Compound	Symmetry	Case	Theory	Remark	Result
CaAg2SnS4	I-42m	-	sX-LDA	-	computed band gap 1.91 eV
(1 1 0)-oriented TiMnPtAl surface	F-43m	8.5 Å thick film	r²SCAN+rVV10	doubtful	net magnetic moment μ 0.50 μB/atom